DFT results

Q: What does HISS give for Co2VGe2 (space group I4/mmm)?
A: The computed band gap is 0.00 eV.

Q: What does DFT (PBEsol) give for a neutral vacant Cd site (VCd) (site 4 of 5) in Cd5Zn3Se2Te6 (space group R3m) (48-atom host supercell, chemical potentials taken from the elemental phases)?
A: The formation energy is 2.13 eV.